Si (Fd-3m), ordered Ga-for-Si substitution (1 per 16 Si sites), cell formula Si15Ga, SG F-43m, charge 0, shear plane (111), shear direction [11-2], other σij = 0 by r²SCAN => strain energy (at 21% shear strain) 113.1 meV/atom, strain energy (at 24.5% shear strain) 148.7 meV/atom, strain energy (at 28% shear strain) 186.2 meV/atom, strain energy (at 31.5% shear strain) 225.1 meV/atom, strain energy (at 35% shear strain) 264.7 meV/atom, strain energy (at 38.5% shear strain) 304.2 meV/atom
bcc Mo(110) / 3.5 O atoms per nm² / bcc W(110) junction, bottom layer first, strain at most 0.3%, close-packed rows parallel by r²SCAN (remark: an idealized interface) => net Bader charge per area of the O -4.2 e/nm²
isolated neutral F–In atom pair, lowest-energy electronic solution found, vs. two non-interacting atoms by scalar-relativistic PBE0 (remark: not checked against measurements) => interaction energy (1.1 Å apart) 42.58 eV, interaction energy (1.2 Å apart) 23.80 eV, interaction energy (1.3 Å apart) 11.87 eV, interaction energy (1.4 Å apart) 4.470 eV, interaction energy (1.5 Å apart) -0.027 eV, interaction energy (1.6 Å apart) -2.691 eV
a-In–Ga–Zn–O with cation ratio In:Ga:Zn = 2:3:1, O atom (bonded to 1 In and 3 Ga; to 3 Ga without the defect; 3.13 Å from the defect) at interstitial H (charge -1; as a hydroxyl; nearest metals Ga at 2.5 Å, Ga at 2.6 Å, Ga at 2.6 Å, In at 2.9 Å and In at 2.9 Å) by r²SCAN (remark: not checked against measurements; a learned potential made the glass; it may ionize in a larger cell; metals trap two of the electrons, and in HSE06 such forms are almost never as stable as charge +1; without the cell's charged background, about 0.2 eV higher per unit of positive charge; with the core hole its sign may differ) => initial-state O 1s binding-energy shift (relative to its element's mean in the defect-free film) 0.24 eV, initial-state O 1s binding-energy shift (relative to the same atom without the defect) -0.16 eV
cerium-doped ZrO2 in the polar Pca2_1 phase, Ce on 6.25% of cation sites, +3% biaxially strained (111) film, disorder represented by a single Zr30Ce2O64 SQS, concerted polarization flip via Pbcm as the oxygens pass between cations from one side of their plane to the other by r²SCAN+rVV10 (remark: not checked against measurements) => switching barrier 158.5 meV per formula unit, energy of the reversed state relative to the start, with the dopants left in place -8.8 meV per formula unit, spontaneous polarization (half the charge switched along c) 77.4 μC/cm², spontaneous polarization (normal to the film) 43.6 μC/cm²
isolated neutral Sc–Hf atom pair, lowest-energy electronic solution found, vs. two non-interacting atoms by scalar-relativistic LDA (remark: not checked against measurements) => interaction energy (0.3 Å apart) 8551.3 eV, interaction energy (0.35 Å apart) 5693.3 eV, interaction energy (0.4 Å apart) 3892.2 eV, interaction energy (0.45 Å apart) 2707.5 eV, interaction energy (0.5 Å apart) 1929.1 eV, interaction energy (0.6 Å apart) 1050.5 eV
vapor-phase elimination of atomic F from SiF2Br to give SiFBr by r²SCAN-D4//ωB97X-D3(BJ) (remark: not checked against measurements) => bond dissociation energy at 0 K 4.86 eV
gas-phase dissociation GeH(NMe2)2⁺ → Ge(NMe2)2 + H⁺ by ωB97M-V//ωB97X-D3(BJ) (remark: not checked against measurements) => dissociation energy at 0 K 8.87 eV
θ-CuAl2 (101)[010] STGB containing Cl substituted for Cu, 1.08 at/nm² of solute by r²SCAN (remark: a lower structure of the clean boundary exists) => shortest Cl-Al distance 2.22 Å, Bader charge of the Cl solute -1.11 e, expansion normal to the boundary, relative to the clean one 0.21 Å
amorphous InGaZnO4, O atom (bonded to 2 In, 1 Ga and 1 Zn; 2.86 Å from the defect) at interstitial H (charge +1; as a hydroxyl; nearest metals In at 2.5 Å, In at 2.7 Å, Ga at 2.7 Å, Ga at 2.9 Å and In at 3.1 Å) by r²SCAN (remark: such values missed their lab check; a learned potential made the glass) => quadrupole coupling C_Q of ¹⁷O 2.54 MHz, field-gradient asymmetry η 0.49
amorphous Si3N4 with 4.3 NH2 and 4.3 NH per nm², reaction N-H* + Ru(EtCp)(dmpd) → N-Ru(EtCp)* + Hdmpd (Ru(EtCp)(dmpd) = (2,4-dimethylpentadienyl)(ethylcyclopentadienyl)ruthenium) at a full inhibitor layer of acetic acid (bound by AcOH + NH2* → C2H3O2* + NH3; 4.3 per nm²), 1.16 nm² cell by r²SCAN+rVV10 (remark: not checked against measurements; its edge-sharing tetrahedra may be unusually reactive; one patch of a glass that a learned potential made; the slab has a lower form) => reaction energy (from the separated reactants to the adsorbed products) 0.46 eV, reaction energy (from the separated reactants to the separated products) 1.58 eV
a-In–Ga–Zn–O with cation ratio In:Ga:Zn = 1:1:2, O atom (neighbours Ga at 1.82 Å (which has 4 O), Zn at 1.89 Å (4 O), Zn at 1.92 Å (3 O); 2.69 Å from the defect) at interstitial H (charge 0; as H on metal; nearest metals Zn at 1.6 Å, Zn at 2.1 Å, Zn at 2.8 Å, Zn at 3.2 Å and In at 3.3 Å) by r²SCAN (remark: a learned potential made the glass; the structure isn't a minimum in HSE06; this form is never the stable one in HSE06) => isotropic ¹⁷O hyperfine coupling -45.8 MHz, principal ¹⁷O hyperfine value (smallest in size) -32.9 MHz, principal ¹⁷O hyperfine value (middle in size) -33.0 MHz, principal ¹⁷O hyperfine value (largest in size) -71.3 MHz
intermediate in the aqueous cleavage of the Si-F bond of Si(SiH3)3-F (a cluster model of silicon after a halogen's etch) by water (helped by F⁻), 3 further explicit waters, etchant at 1 mol/L, associative path; at this point: adduct by B3LYP-D4/C-PCM => Si-F distance (bond to the leaving group) 1.844 Å, Si-O distance (new bond) 1.882 Å, angle between the new bond and the bond to the leaving group 178 degrees
AlMe2Cl adsorbed on amorphous SiO2 with 2.1 OSiMe3 and 2.1 OH per nm², 0.69 intact molecules per nm² by RPBE-D3//r²SCAN+rVV10 (remark: not checked against measurements; distant slab atoms move, so it may depend on the cell's size; one small patch, and a learned potential made the glass; the surface is metastable, as it has a lower form) => adsorption energy (against half a free [AlMe2Cl]2 molecule) -0.55 eV
decomposition of surface-bound CH3CHCHC to surface-bound CH3CCHC and hydrogen adatom on Ru(10-15) by harmonic transition-state theory on optB88-vdW//rev-vdW-DF2 (remark: the same calculation in rev-vdW-DF2 missed its lab check on barriers) => log10 of the forward rate constant in s⁻¹ (200 °C) 10.6, log10 of the forward rate constant in s⁻¹ (300 °C) 11.0, log10 of the forward rate constant in s⁻¹ (400 °C) 11.3, log10 of the backward rate constant in s⁻¹ (300 °C, per site at unit coverages) 7.0
gaseous PhCN, name: benzonitrile by PBE0-D3(BJ)//ωB97X-D3(BJ) (remark: not checked against measurements) => anion vertical detachment energy 0.33 eV